compound; symmetry; theory; remark; conduction-band effective mass [m₀]
Fr2S3; Cmc21; r2SCAN; -; 0.67
KLaSnF6; P3; r2SCAN; -; 1.58
YInF6; Fm-3m; HSE06; -; 0.64
Tl2SeBr6; I4/m; r2SCAN; -; 0.48
CaZr2SeO8; Cmmm; MS-B86bl; doubtful; 0.73
Li4Zn4As3P; Cm; r2SCAN+D3(BJ)-ATM; -; 0.19
InGaSSe; Cm; LDA; doubtful: it relaxed to a cell whose proportions differ from the given one's by over 8%; 0.21
KGaGeSeS3; P1; PBEsol; -; 0.51
Cs2SeF2Cl4; I4/mmm; WC; -; 0.89
Al2SiTe; I-42d; MS2; doubtful; 0.34
Al4AsSb3; P3m1; LDA; -; 0.12
MgSbS2Cl; C2/m; SCAN; doubtful; 0.43
AlIn2GaTe2SeS; Cm; LDA; -; 0.31
SrTiN2; I-42d; WC; -; 1.27
Li3SbO4; P-43n; AM05; -; 0.52
Lu2InGaN4; Amm2; HSE12s+SOC; -; 0.24
SnGe2SiS8; P-4; LMBJ; -; 0.81
Ac4SeS3Br4; I-42m; PBEsol; -; 0.57
Ga2Br4ICl; Cm; rVV10; -; 0.89
Rb2InSbTe4; P2/m; optB88-vdW; doubtful: the gap is so narrow that the bands may be inverted; 0.14
LiCu2SbS4; I-42m; r2SCAN; -; 0.15
Ba2BO3Br; P321; r2SCAN; -; 0.52
TaGaSeCl4; C2; vdW-DF2; doubtful; 2.41
KH4WNS4; I-4; rVV10; -; 0.97